DFT results

Q: What does HSE give for Yb2NbAsO8 (I-4m2, #119)?
A: The ρ_calc is 6.724 g cm⁻³, the mean nearest-neighbour distance is 1.841 angstrom, the a-axis lattice constant is 7.038 angstrom, the lattice constant c is 6.400 angstrom, the mean nearest-neighbour (NN) distance of niobium for a coordination number of 4 is 1.827 angstrom and the mean nearest-neighbour (NN) distance of arsenic for a coordination number of 4 is 1.692 angstrom.

Task: estimate the r²SCAN result for Cd4ZrTiO8 (P2221).
Answer: ρ_calc 6.178 g cm⁻³, mean nearest-neighbour distance 2.073 angstrom, a-axis lattice constant 6.549 angstrom, unit-cell edge length b 6.557 angstrom, lattice constant c 8.972 angstrom and mean nearest-neighbour (NN) distance of titanium for a coordination number of 6 1.993 angstrom

Q: What does r²SCAN give for ordered Sr0.5Ca1.5AuZn3 (Pm, #6)?
A: The ρ_calc is 6.365 g cm⁻³, the mean nearest-neighbour distance is 2.794 angstrom, the a-axis lattice constant is 7.435 angstrom, the unit-cell edge length b is 4.571 angstrom, the lattice constant c is 7.631 angstrom and the conventional unit cell angle β is 90.71 °.

Task: estimate the GGA-PBEsol result for Zn3CuO4 (Pm-3m, #221).
Answer: ρ_calc 6.996 g cm⁻³, mean nearest-neighbour distance 2.126 angstrom, a-axis lattice constant 4.251 angstrom, mean nearest-neighbour (NN) distance of zinc for a coordination number of 6 2.126 angstrom and mean nearest-neighbour (NN) distance of copper for a coordination number of 6 2.126 angstrom

Q: What does HSE give for Na4LiRuO4 (C2, #5)?
A: The ρ_calc is 3.244 g cm⁻³, the mean nearest-neighbour distance is 2.079 angstrom, the a-axis lattice constant is 5.306 angstrom, the unit-cell edge length b is 10.01 angstrom, the lattice constant c is 5.363 angstrom and the conventional unit cell angle β is 108.4 °.

Q: What does GGA-PBEsol give for TiVWFe7Co2 (Cm, #8)?
A: The ρ_calc is 9.902 g cm⁻³, the mean nearest-neighbour distance is 2.442 angstrom, the a-axis lattice constant is 8.677 angstrom, the unit-cell edge length b is 5.022 angstrom, the lattice constant c is 6.749 angstrom and the conventional unit cell angle β is 115.5 °.

Task: estimate the GGA-PBEsol result for Ti2WCo3Al2Ge (Pm, #6).
Answer: ρ_calc 8.032 g cm⁻³, mean nearest-neighbour distance 2.414 angstrom, a-axis lattice constant 5.946 angstrom, unit-cell edge length b 3.927 angstrom, lattice constant c 5.955 angstrom and conventional unit cell angle β 119.9 °

Task: estimate the r²SCAN result for Cd2Sn2Bi3Sb (C2, #5).
Answer: ρ_calc 6.732 g cm⁻³, mean nearest-neighbour distance 2.856 angstrom, a-axis lattice constant 14.83 angstrom, unit-cell edge length b 6.735 angstrom, lattice constant c 6.683 angstrom and conventional unit cell angle β 116.5 °

Q: What does HSE give for barium monoaluminate (P21/m, #11)?
A: The ρ_calc is 5.073 g cm⁻³, the mean nearest-neighbour distance is 1.986 angstrom, the a-axis lattice constant is 5.649 angstrom, the unit-cell edge length b is 3.904 angstrom, the lattice constant c is 7.713 angstrom and the conventional unit cell angle β is 100.7 °.
Measurements on BaAl2O4 (P63) find a density of 3.99 g/cm³.

Task: estimate the rev-vdW-DF2 result for HfTiTeS2Se (P1).
Answer: ρ_calc 5.796 g cm⁻³, mean nearest-neighbour distance 2.524 angstrom, a-axis lattice constant 7.188 angstrom, unit-cell edge length b 7.189 angstrom, lattice constant c 7.292 angstrom and mean nearest-neighbour (NN) distance of sulfur for a coordination number of 3 2.485 angstrom

Q: What does r²SCAN give for Sr4SnPbS6 (C2)?
A: The ρ_calc is 4.435 g cm⁻³, the mean nearest-neighbour distance is 2.971 angstrom, the a-axis lattice constant is 7.366 angstrom, the unit-cell edge length b is 12.74 angstrom, the lattice constant c is 7.357 angstrom and the conventional unit cell angle β is 109.5 °.

Q: What does HSE give for Sb2Te2O7 (C2/m, #12)?
A: The ρ_calc is 5.348 g cm⁻³, the a-axis lattice constant is 8.103 angstrom, the unit-cell edge length b is 7.890 angstrom, the lattice constant c is 6.050 angstrom, the conventional unit cell angle β is 101.4 ° and the mean nearest-neighbour (NN) distance of antimony for a coordination number of 6 is 2.356 angstrom.

Task: estimate the HSE result for Zr4Ti3SnO16 (Pmm2, #25).
Answer: ρ_calc 5.190 g cm⁻³, mean nearest-neighbour distance 2.018 angstrom, a-axis lattice constant 3.138 angstrom, unit-cell edge length b 6.719 angstrom, lattice constant c 13.40 angstrom and mean nearest-neighbour (NN) distance of titanium for a coordination number of 6 2.005 angstrom

Q: What does GGA-PBEsol give for Ti2V4Co5Ir (Imm2, #44)?
A: The ρ_calc is 8.772 g cm⁻³, the mean nearest-neighbour distance is 2.491 angstrom, the a-axis lattice constant is 4.125 angstrom, the unit-cell edge length b is 12.39 angstrom, the lattice constant c is 5.827 angstrom and the mean nearest-neighbour (NN) distance of titanium for a coordination number of 14 is 2.697 angstrom.

Task: estimate the r²SCAN result for NbMo3Al4 (I4mm).
Answer: ρ_calc 6.456 g cm⁻³, mean nearest-neighbour distance 2.701 angstrom, a-axis lattice constant 4.632 angstrom, lattice constant c 11.72 angstrom, mean nearest-neighbour (NN) distance of molybdenum for a coordination number of 14 2.910 angstrom and mean nearest-neighbour (NN) distance of niobium for a coordination number of 14 2.919 angstrom

Task: estimate the r²SCAN result for BaPbVO4 (Cmcm, #63).
Answer: ρ_calc 7.650 g cm⁻³, mean nearest-neighbour distance 2.166 angstrom, a-axis lattice constant 5.459 angstrom, unit-cell edge length b 13.32 angstrom, lattice constant c 5.488 angstrom and mean nearest-neighbour (NN) distance of barium for a coordination number of 9 2.753 angstrom

Task: estimate the r²SCAN result for BaPbRu2O6 (P3m1).
Answer: ρ_calc 7.231 g cm⁻³, mean nearest-neighbour distance 2.094 angstrom, a-axis lattice constant 5.779 angstrom, lattice constant c 5.103 angstrom, mean nearest-neighbour (NN) distance of barium for a coordination number of 9 2.865 angstrom and mean nearest-neighbour (NN) distance of lead for a coordination number of 9 2.820 angstrom

Q: What does r²SCAN give for Ti2CoNiPt4Al4 (Cm, #8)?
A: The ρ_calc is 10.85 g cm⁻³, the mean nearest-neighbour distance is 2.562 angstrom, the a-axis lattice constant is 7.732 angstrom, the unit-cell edge length b is 7.844 angstrom, the lattice constant c is 5.888 angstrom and the conventional unit cell angle β is 109.1 °.

Q: What does r²SCAN give for ordered GaP0.4As0.4Sb0.2 (Cm, #8)?
A: The ρ_calc is 4.968 g cm⁻³, the mean nearest-neighbour distance is 2.418 angstrom, the a-axis lattice constant is 13.29 angstrom, the unit-cell edge length b is 4.011 angstrom, the lattice constant c is 9.828 angstrom and the conventional unit cell angle β is 119.5 °.

Task: estimate the r²SCAN result for Zr3TaPt2Ge4 (Cm, #8).
Answer: ρ_calc 10.70 g cm⁻³, mean nearest-neighbour distance 2.592 angstrom, a-axis lattice constant 10.35 angstrom, unit-cell edge length b 3.914 angstrom, lattice constant c 9.724 angstrom and conventional unit cell angle β 116.5 °

Task: estimate the r²SCAN result for Na3LiO4 (Cm).
Answer: ρ_calc 2.299 g cm⁻³, mean nearest-neighbour distance 1.840 angstrom, a-axis lattice constant 8.642 angstrom, unit-cell edge length b 3.984 angstrom, lattice constant c 6.224 angstrom and conventional unit cell angle β 109.4 °

Q: What does GGA-PBEsol give for Sc8Pd4AgHgIn2 (P2/m)?
A: The ρ_calc is 7.165 g cm⁻³, the mean nearest-neighbour distance is 2.869 angstrom, the a-axis lattice constant is 8.275 angstrom, the unit-cell edge length b is 4.751 angstrom, the lattice constant c is 8.291 angstrom and the conventional unit cell angle β is 109.8 °.

Task: estimate the HSE result for SrSnSeS (Cm, #8).
Answer: ρ_calc 4.642 g cm⁻³, mean nearest-neighbour distance 2.781 angstrom, a-axis lattice constant 13.64 angstrom, unit-cell edge length b 6.067 angstrom, lattice constant c 6.119 angstrom and conventional unit cell angle β 116.2 °

Q: What does r²SCAN give for Pt3CuNiAl3 (I4mm, #107)?
A: The ρ_calc is 11.70 g cm⁻³, the mean nearest-neighbour distance is 2.515 angstrom, the a-axis lattice constant is 5.554 angstrom, the lattice constant c is 14.51 angstrom, the mean nearest-neighbour (NN) distance of copper for a coordination number of 12 is 2.721 angstrom and the mean nearest-neighbour (NN) distance of nickel for a coordination number of 12 is 2.712 angstrom.

Task: estimate the r²SCAN result for ordered Mg0.5Cd0.5IrRhAl (P-4m2, #115).
Answer: ρ_calc 11.24 g cm⁻³, mean nearest-neighbour distance 2.643 angstrom, mean nearest-neighbour (NN) distance of magnesium for a coordination number of 8 2.631 angstrom and mean nearest-neighbour (NN) distance of cadmium for a coordination number of 8 2.681 angstrom

Q: What does r²SCAN give for Sn14SiC (I-42m)?
A: The ρ_calc is 5.636 g cm⁻³, the mean nearest-neighbour distance is 2.649 angstrom, the a-axis lattice constant is 6.294 angstrom, the lattice constant c is 25.32 angstrom, the mean nearest-neighbour (NN) distance of silicon for a coordination number of 4 is 2.763 angstrom and the mean nearest-neighbour (NN) distance of carbon for a coordination number of 4 is 2.314 angstrom.

Task: estimate the GGA-PBEsol result for ordered Ba0.5Sr0.5MnF6 (R-3m, #166).
Answer: ρ_calc 4.523 g cm⁻³, mean nearest-neighbour distance 1.922 angstrom, a-axis lattice constant 7.223 angstrom, lattice constant c 13.72 angstrom, mean nearest-neighbour (NN) distance of strontium for a coordination number of 12 2.683 angstrom and mean nearest-neighbour (NN) distance of barium for a coordination number of 12 2.794 angstrom

Task: estimate the r²SCAN result for V4Ni2Pd (Cmmm, #65).
Answer: ρ_calc 7.983 g cm⁻³, mean nearest-neighbour distance 2.362 angstrom, a-axis lattice constant 4.719 angstrom, unit-cell edge length b 8.320 angstrom, lattice constant c 4.531 angstrom and mean nearest-neighbour (NN) distance of nickel for a coordination number of 12 2.564 angstrom

Task: estimate the r²SCAN result for Cr3Au5 (Cmmm, #65) (remark: not the ground state).
Answer: ρ_calc 13.88 g cm⁻³, mean nearest-neighbour distance 2.783 angstrom, a-axis lattice constant 7.405 angstrom, unit-cell edge length b 8.499 angstrom, lattice constant c 4.337 angstrom and mean nearest-neighbour (NN) distance of gold for a coordination number of 12 2.908 angstrom

Task: estimate the r²SCAN result for In4AlGa3N2As6 (Cm).
Answer: ρ_calc 5.566 g cm⁻³, mean nearest-neighbour distance 2.274 angstrom, a-axis lattice constant 11.08 angstrom, unit-cell edge length b 7.965 angstrom, lattice constant c 7.931 angstrom and conventional unit cell angle β 90.12 °

Task: estimate the r²SCAN result for La2Cu4GeSbP2 (I212121, #24).
Answer: ρ_calc 7.137 g cm⁻³, mean nearest-neighbour distance 2.578 angstrom, a-axis lattice constant 6.083 angstrom, unit-cell edge length b 6.117 angstrom, lattice constant c 19.72 angstrom and mean nearest-neighbour (NN) distance of antimony for a coordination number of 4 2.661 angstrom

Task: estimate the r²SCAN result for Ta2NbW3Al2 (C2).
Answer: ρ_calc 13.47 g cm⁻³, mean nearest-neighbour distance 2.604 angstrom, a-axis lattice constant 7.175 angstrom, unit-cell edge length b 7.206 angstrom, lattice constant c 5.055 angstrom and conventional unit cell angle β 90.28 °